{"formula": "Ba1 S5 Sr4", "sg": "I4/mmm, no. 139", "xc": "r2SCAN", "lowest Γ-point phonon frequency excluding acoustic modes (imaginary reported as negative) [1/cm]": 48.09, "mean electronic dielectric constant ε∞": 4.298, "isotropically averaged refractive index n(λ → ∞)": 2.073, "signed birefringence (nε − nω)": -0.002}
{"formula": "As4 In5 Sb1", "sg": "I-4m2, no. 119", "case": "uniaxial [001] strain of +1.6%", "xc": "r2SCAN", "cell volume per atom [Å3/atom]": 29.9}
{"formula": "Sr4ZnCdBi4", "sg": "Cm", "case": "+3.6% biaxial strain in the (001) plane", "xc": "r²SCAN+rVV10", "cell volume per atom [Å3/atom]": 35.0}
{"formula": "Ba2 H3 In3 Sn3 Sr1", "sg": "R3, no. 146", "xc": "mBEEF", "cell volume per atom [Å3/atom]": 26.5}
{"formula": "Hg3 Pb1 S5 Zn1", "sg": "R3m, no. 160", "xc": "PBEsol", "remark": "doubtful: the gap is so narrow that the bands may be crossed or inverted", "computed E_gap [eV]": 0.11}
{"formula": "Al5 As2 Sb3", "sg": "I-4m2, no. 119", "xc": "PET-OMAD-S (machine-learned potential)", "single-crystal elastic constant C44 [GPa]": 39.13, "Poisson's ratio from the Hill-averaged bulk and shear moduli": 0.272, "hardness (Vickers, empirical estimate) [GPa]": 4.496, "longitudinal wave speed cL in a polycrystal [km s⁻¹]": 4.834, "isotropic aggregate VS [km s⁻¹]": 2.704, "Debye characteristic temperature from elastic data [K]": 300.5}
{"formula": "Mg1 Sn2 Y1", "sg": "I4/mmm, no. 139", "xc": "MS-PBEl", "remark": "doubtful: it includes the strain energy of another functional's geometry", "E_form [eV per atom]": -0.50}
{"formula": "Cu5 Ge1", "sg": "P2/m, no. 10", "xc": "LDA", "electronic DOS in a window of about ±0.4 eV centered on the Fermi energy [states/eV per atom]": 0.306}
{"formula": "TiZr3SSe7", "sg": "P3m1", "xc": "vdW-DF-cx", "electronic DOS in a window of about ±0.4 eV centered on the Fermi energy [states/eV per atom]": 0.220}
{"formula": "rock-salt TaC", "case": "+1.6% (110) biaxial strain, out-of-plane dimension fixed", "xc": "HSE03+SOC", "electronic DOS in a window of about ±0.2 eV centered on the Fermi energy [states/eV per atom]": 0.272, "average band velocity magnitude at EF [10⁵ m/s]": 11.10, "E_strained − E_unstrained [meV atom⁻¹]": 14.23, "average of the two in-plane principal stresses (tension taken as positive) [GPa]": 12.48}
{"formula": "Cd6 Hf1 O8", "sg": "Fm-3m, no. 225", "xc": "OFR2", "E_form [eV per atom]": -1.59}
{"formula": "Ca1 Fe4 Mg1 O6", "sg": "C2/m, no. 12", "xc": "r2SCAN", "remark": "doubtful: the cell and its end members may not have kept one structure", "mixing enthalpy with respect to Immm MgFe2O3 and Immm CaFe2O3 [meV atom⁻¹]": -5.917}
{"formula": "Se2 Ti1", "sg": "P6_3mc, no. 186", "xc": "r²SCAN+rVV10", "remark": "without LO-TO splitting", "maximum zone-center phonon frequency (no LO-TO splitting) [1/cm]": 317}
{"formula": "AlBP2", "sg": "R3m", "xc": "PBEsol", "computed minimum direct energy gap [eV]": 1.467}
{"formula": "O5 Ta2", "sg": "Cmmm, no. 65", "case": "+1.2% (100) biaxial strain", "xc": "DD-RSH-CAM+SOC", "computed E_gap [eV]": 4.70, "expt.": "O5 Ta2 (phase not stated): band gap = 4.0 eV (n-type)"}
{"formula": "Al3 Ga2 Ta1", "sg": "P-4m2, no. 115", "xc": "mBEEF", "cell volume per atom [Å3/atom]": 16.6}